According to r2SCAN ΔSCF on r2SCAN+rVV10 geometries, an O atom (in a molecule with no bond to the surface; bonded to C and Si; accepting an H bond from O) of intact adsorbed (3-aminopropyl)triethoxysilane on amorphous SiO2 surface at a coverage of 4.1 OH per nm² (coverage 0.69 per nm²) (remark: its lab check passed, but had no case like this; one small patch, and a learned potential made the glass; the surface is metastable, as it has a lower form) has a core-level O 1s binding energy (from the vacuum level of the adsorbate-free surface, calibrated to one measured line) of 538.32 eV, a core-level O 1s binding-energy shift (relative to the substrate's own line) of 0.12 eV, an initial-state part of the O 1s shift (relative to the substrate's own line) of 0.24 eV and a final-state (screening) part of the O 1s shift (relative to the substrate's own line) of -0.12 eV.
At the r2SCAN ΔSCF level, an O atom (bonded to 2 Ta at 1.81 to 2.03 Å with an angle of 132°; 3.7 Å into the amorphous Ta2O5 from the electrode's outer plane) in a stack of amorphous Ta2O5 sandwiched between TiN(001) electrodes with 5.2 additional O atoms/nm² (remark: atoms' shifts narrowly missed their lab check; one small model of the interface; the oxide's binding energies are probably too high) shows a core-level O 1s binding energy (from the Fermi level, calibrated to one measured line) of 529.91 eV.
At the DD-PBE0 on HSE06 geometries level, the Cr_Si defect in β-silicon nitride (charge -1, spin 3/2, about Cs symmetry, nucleus: N with 2 Si at 1.68 Å and 1 Cr at 1.89 Å, 1.89 Å from the atom with the most spin) shows an isotropic ¹⁴N hyperfine coupling a of -4.44 MHz, an axial ¹⁴N hyperfine coupling b (A∥ = a + 2b) of 0.74 MHz, a quadrupole coupling eQVzz/h of ¹⁴N of -1.86 MHz and a net spin on the atom (in its Voronoi cell) of 0.028 electrons.
According to rev-vdW-DF2, Ir on Pt's site beside a vacancy of S in free-standing monolayer 1T-PtS2 has a most stable charge with Fermi level in mid gap of 0.00 e.
According to rev-vdW-DF2, Rh(C2H4)2Cp adsorbed on Rh(111) precovered with 10.2 O per nm² (1.57 nm² cell) (remark: this method missed its lab check on clean surfaces) has a formation energy (against Rh(C2H4)2Cp(g)) of -1.16 eV.
At the optB88-vdW//rev-vdW-DF2 level, the reaction SiF* → F* + Si* on Si-terminated C49-TiSi2(021) (axes a < c < b) (remark: not checked against measurements) shows a reaction energy (each species adsorbed separately) of 0.15 eV.
According to ωB97M-V//ωB97X-D3(BJ), gaseous RuH2F2 (name: difluorodihydridoruthenium) has a Ru 4d share of the orbital emptied by vertical ionization of 97 % and a root-mean-square radius of the orbital emptied by vertical ionization of 1.0 Å.
At the TASK level, interstitial H near the interface of Hf0.5Zr0.5O2/SiO2 on Si(001) (6.5 Å into the Si from interface 1, the upper (001) face of Si against SiO2, bonded to 2 Si at charge +1, bonded to 1 Si at charge -1) (remark: one site in one model; its depth differs with its charge; the same calculation in HSE06 missed its lab check) shows an effective correlation energy U (charge 0) of -0.10 eV.
According to a collision-limit estimate on r2SCAN-D4//PBE0-D3(BJ), the gas-phase reaction CdH → Cd + H (remark: not checked against measurements) has a log10 of an upper bound on the high-pressure rate constant in s⁻¹ (200 °C) of 3.8, a log10 of an upper bound on the high-pressure rate constant in s⁻¹ (300 °C) of 5.7 and a log10 of an upper bound on the high-pressure rate constant in s⁻¹ (400 °C) of 7.0.
According to DFT (LDA), Sc/Nb-substituted SrTiO3 in the perovskite structure (1 Ti-site Sc and 1 Ti-site Nb per 4 f.u.) (lowest arrangement found, stress-free, space group P1, pseudocubic axes a ≤ b ≤ c, single domain at 0 K and fixed strain) (remark: the same calculation in r2SCAN+rVV10 missed its lab check; functionals disagree on how polar it is; the cell is polar, so this may be a frozen ferroelectric's response; omits the quantum motion that keeps real SrTiO3 non-polar) has a lowest principal static permittivity of 102, a middle principal static permittivity of 315 and a highest principal static permittivity of 468.
At the RPBE//rev-vdW-DF2 level, CH3CCHC(CH3)O adsorbed on Al/Ni-terminated NiAl(110) (remark: the same calculation in rev-vdW-DF2 missed its lab check) shows a formation energy (against CH4(g), H2O(g) and H2(g)) of 6.86 eV.
According to DFT-PBEsol, the Ti_Pt defect in Pt (platinum) (remark: this method missed its lab check) has an isotropic principal value of the elastic dipole (positive if it expands the crystal) of -1.5 eV.